First-principles data

Formula, System, Theory, Remark, Result
amorphous In-Zn mixed oxide with a molar In-to-Zn ratio of 2:1, "In atom (neighbours O at 2.01, 2.15, 2.35, 2.36 and 2.50 Å; H at 1.76 Å; nearest metal Zn at 3.07 Å; 1.76 Å from the defect) at an O vacancy holding one H (charge -1; as H on metal; the missing O was bonded to 3 In and 1 Zn; nearest metals In at 1.9 Å, In at 2.1 Å, In at 2.6 Å, Zn at 2.7 Å and In at 2.9 Å)", DFT (r2SCAN), "such values missed their lab check, which had only other elements; a learned potential made the glass; it may ionize in a larger cell; metals trap two of the electrons, and in HSE06 such forms are almost never as stable as charge +1", ¹¹⁵In quadrupolar coupling constant C_Q -433 MHz; quadrupolar asymmetry parameter η_Q 0.55
amorphous In-Zn mixed oxide with a molar In-to-Zn ratio of 5:1, "In atom (bonded to 6 O; 3.64 Å from the defect) (the higher in coupling of 2 such) at an O vacancy (charge 0; the missing O was bonded to 3 In; nearest metals In at 1.6 Å, In at 1.9 Å, In at 2.1 Å, In at 3.6 Å and In at 3.6 Å)", DFT (r2SCAN), "such values missed their lab check, which had only other elements; a learned potential made the glass", ¹¹⁵In quadrupolar coupling constant C_Q 177 MHz; quadrupolar asymmetry parameter η_Q 0.82
amorphous In-Ga oxide (In:Ga = 3:1), "In atom (bonded to 5 O; to 4 O without the defect; 2.71 Å from the defect) at an O vacancy holding two H (charge +2; as one H on metal and a hydroxyl; the missing O was bonded to 2 In and 2 Ga; nearest metals Ga at 1.8 Å, In at 2.4 Å, Ga at 2.4 Å, In at 2.4 Å and Ga at 3.4 Å)", DFT (r2SCAN), "such values missed their lab check, which had only other elements; a learned potential made the glass", ¹¹⁵In quadrupolar coupling constant C_Q -381 MHz; quadrupolar asymmetry parameter η_Q 0.65
amorphous In-Ga-Zn-O (In:Ga:Zn = 3:2:1), "In atom (bonded to 5 O and 1 H; to 6 O without the defect; 2.24 Å from the defect) at an O vacancy holding one H (charge +1; as H on metal; the missing O was bonded to 4 In; nearest metals In at 2.0 Å, In at 2.2 Å, In at 2.2 Å, In at 2.3 Å and Ga at 3.3 Å)", DFT (r2SCAN), "such values missed their lab check, which had only other elements; a learned potential made the glass", ¹¹⁵In quadrupolar coupling constant C_Q 334 MHz; quadrupolar asymmetry parameter η_Q 0.73
amorphous In-Ga mixed oxide with a molar In-to-Ga ratio of 2:1, "In atom (bonded to 5 O; to 6 O without the defect; 2.24 Å from the defect) at an O vacancy (charge 0; the missing O was bonded to 3 In; nearest metals In at 1.7 Å, In at 2.0 Å, In at 2.2 Å, In at 3.2 Å and In at 3.3 Å)", DFT (r2SCAN), "such values missed their lab check, which had only other elements; a learned potential made the glass; the sign means little, as η is near 1", ¹¹⁵In quadrupolar coupling constant C_Q -226 MHz; quadrupolar asymmetry parameter η_Q 0.90
amorphous In-Ga-Zn-O (In:Ga:Zn = 5:1:6), "In atom (bonded to 6 O at 2.11 to 2.19 Å), sample 7, generated by quenching, no defect introduced", HSE06 on r2SCAN geometries, "such values missed their lab check, which had only other elements; a learned potential made the glass", ¹¹⁵In quadrupolar coupling constant C_Q 83 MHz
amorphous In-Ga mixed oxide with a molar In-to-Ga ratio of 1:2, "In atom (bonded to 6 O at 2.02 to 2.39 Å), sample 5, generated by quenching, no defect introduced", HSE06 on r2SCAN geometries, "such values missed their lab check, which had only other elements; a learned potential made the glass; the sign means little, as η is near 1", ¹¹⁵In quadrupolar coupling constant C_Q -330 MHz
amorphous In-Ga-Zn-O (In:Ga:Zn = 10:1:1), "In atom (bonded to 4 O; to 5 O without the defect; 2.14 Å from the defect) at an O vacancy (charge +2; the missing O was bonded to 4 In; nearest metals In at 2.1 Å, In at 2.4 Å, In at 2.4 Å, In at 2.7 Å and In at 3.6 Å)", HSE06 on r2SCAN geometries, "such values missed their lab check, which had only other elements; a learned potential made the glass", ¹¹⁵In quadrupolar coupling constant C_Q 380 MHz
am-In₂O₃, "In atom (bonded to 5 O; 3.98 Å from the defect) at an O vacancy with one H 2.8 Å away (charge -1; as H on metal; the missing O was bonded to 4 In; the metals nearest to the vacant site are In at 1.8 Å, In at 2.1 Å, In at 2.1 Å, In at 2.6 Å and In at 3.7 Å)", DFT (r2SCAN), "such values missed their lab check, which had only other elements; a learned potential made the glass; it may ionize in a larger cell; metals trap two of the electrons, and in HSE06 such forms are almost never as stable as charge +1", ¹¹⁵In quadrupolar coupling constant C_Q 128 MHz; quadrupolar asymmetry parameter η_Q 0.86
amorphous In-Ga oxide (In:Ga = 1:1), "In atom (bonded to 6 O; 3.83 Å from the defect) at an O vacancy holding one H (charge +1; as H on metal; the missing O was bonded to 1 In and 2 Ga; nearest metals Ga at 1.6 Å, In at 2.2 Å, Ga at 2.8 Å, In at 3.4 Å and Ga at 3.6 Å)", LAK on r2SCAN geometries, "such values missed their lab check, which had only other elements; a learned potential made the glass; includes a lasting rearrangement of the glass", ¹¹⁵In quadrupolar coupling constant C_Q 345 MHz